First-principles data

TlLaZrS6 (Pmmm) | r2SCAN+rVV10 | net magnetic moment: 0.00 μB per atom
KBa2Ta3O10 (Amm2) | hybrid DFT (HSE06) | net magnetic moment: 0.00 μB per atom
CsK3Te (Pm-3m) | r2SCAN+rVV10 | net magnetic moment: 0.00 μB per atom
LaZrSn (I4/mmm) | DFT-PBE | net magnetic moment: 0.32 μB per atom
Ti3Ru3AlGe2 (P-62m) | DFT (r2SCAN) | net magnetic moment: 0.00 μB per atom
LaEu2Pt7B2 (R-3m) | DFT (r2SCAN) | net magnetic moment: 0.00 μB per atom
Ba3Co2FeO8 (P21/m) | r2SCAN+U | net magnetic moment: 0.00 μB per atom
Cs2ZnSiS4 (Imm2) | r2SCAN+rVV10 | net magnetic moment: 0.00 μB per atom
Tl3NiF5 (Pmm2) | r2SCAN+U | net magnetic moment: 0.00 μB per atom
V3Ru3Ir2 (Cmmm) | DFT (r2SCAN) | net magnetic moment: 0.00 μB per atom
yttrium scandate (Ibca) | DFT (r2SCAN) | net magnetic moment: 0.00 μB per atom
Li3TlO2 (C2/m) | r2SCANh | net magnetic moment: 0.00 μB per atom